{"compound": "Zr-substituted rutile GeO2 (P42/mnm) ([Zr] = 7.5×10²⁰ cm⁻³, 2.08% of Ge sites)", "system": "periodically repeated neutral dopants, lattice constants fixed at the undoped r2SCAN values, no SOC", "method": "TASK on r²SCAN geometries", "remark": "not checked against measurements", "band centre of the lowest Zr d band within the conduction band, measured from the valence band maximum [eV]": 5.12, "lower edge of the lowest Zr d band in the conduction band relative to the VBM [eV]": 5.04, "E_top − E_VBM of the lowest Zr d resonance in the conduction band [eV]": 5.21, "electron filling of the lowest Zr d-derived level in the conduction band [%]": 0.0, "Zr character of the lowest Zr d-derived conduction-band level [%]": 64}